{"compound": "α-cristobalite SiO2(101) surface with 4.9 single silanol groups per nm²", "system": "band of the O-H stretch of weakly hydrogen-bonded OH bonded to Si (one mode per cell) at the reacting site before the step O-SiMe3* + SiH(NMe2)3 → O-SiH(NMe2)2* + SiMe3(NMe2) (earlier: SiMe3(NMe2) binds at O-H and loses NMe2 as HNMe2), cell covering 1.6 square nanometres", "method": "DFT-PBEsol", "remark": "such values missed their lab check in r2SCAN+rVV10", "harmonic wavenumber [cm-1]": 3491}